C5 Ta1 W4 (R3m, No. 160) by r²SCAN => formation energy -0.19 eV per atom